Computed values

compound  symmetry  method  result
AgCr2O6  P-1  r2SCAN+U  magnetisation 0.087 T
Nb6CoRu5  C2/m, No. 12  DFT-r2SCAN  magnetisation 0.11 T; spin polarisation at Fermi level -4 %
VCrRuGa  F-43m, No. 216  DFT-r2SCAN  magnetisation 0.43 T; spin polarisation at Fermi level -94 %
MgNi(OH)2Cl2  P3m1, No. 156  r2SCAN+U+rVV10  magnetisation 0.24 T
V3FePt6  P21/m, No. 11  DFT-r2SCAN  magnetisation 0.028 T; spin polarisation at Fermi level 20 %
Co3SnTe5  P2/m, No. 10  DFT-r2SCAN  magnetisation 0.075 T; spin polarisation at Fermi level 75 %
Ti6Co5Pd  Immm  DFT-r2SCAN  magnetisation 0.37 T; spin polarisation at Fermi level 34 %
Sc6HfZr2  C2/m  DFT-r2SCAN  magnetisation 0.16 T; spin polarisation at Fermi level 0.0 %